Simulation summary

1. ScFe2CP (Cmcm), Mn_Sc, 1 out of 6: r2SCAN meta-GGA (remark: doubtful: the cells may be in different spin or electronic states, so their differences needn't come from the stated change) unit cell dimension a 3.471 angstrom, lattice constant b 10.38 angstrom, c lattice constant 6.478 angstrom, avg. dopant–NN distance (4 neighbors) 2.342 angstrom, change in cell volume per atom 1.445 %
2. Sc2Te3 (Immm), (0 1 0)-oriented surface, film 17.3 angstroms in thickness: DFT (PBEsol) EA 4.72 eV